Computed values

crystal	symmetry	case	method	work function [eV]
Sc3HfCo4(001)	Pmmm	Sc-terminated, with Co beneath	DFT (r2SCAN)	4.05
cubic Laves phase YCo2	Fd-3m	(110) surface, ending in YCo over Co	DFT (r2SCAN)	3.14
Nb5GaSb2(100)	I4/mcm	Nb-terminated, with Sb beneath	DFT (r2SCAN)	4.18
HoB2	P6/mmm	(10-10) surface, ending in half a plane of Ho over B	DFT (r2SCAN)	2.49